Simulation summary

Compound  Space group  System  Theory  EA [eV]
ZrICl  C2/m, no. 12  freestanding sheet, 2 layers thick  optB86b-vdW  3.6
baryte-type caesium permanganate(001)  -  4.0 Å slab  PBEsol  5.0
HfSn2SiO6  R3, no. 146  freestanding sheet, 1 ML  HSE06  1.5
β-LAH(001)  -  7.8 Å slab  PBEsol  2.4